DFT results

PET-MAD-S 1.6 (machine-learned potential) run on Hf₂Al [P6₃/mmc] finished: elastic constant C44 = 59.21 GPa, Poisson's ratio (Hill average) = 0.264, longitudinal speed of sound in a polycrystal = 4.222 km/s, transverse speed of sound in a polycrystal = 2.390 km/s, elastic Debye temperature = 292.7 K
SevenNet-0+D3(BJ) (machine-learned potential) run on KAlGeO₄ [I-4] finished: formation energy = -2.34 eV per atom
vdW-DF-C09 run on ordered Sr₀.₂₅Ca₀.₇₅O [Pm-3m] finished: formation energy = -3.24 eV per atom
r2SCAN run on ordered Hg₀.₅Zn₀.₅Se₀.₅S₀.₅ [Cc], -2.4% uniaxial strain along [010] finished: energy relative to the unstrained cell = 2.740 meV/atom, uniaxial stress, positive in tension = -1.504 GPa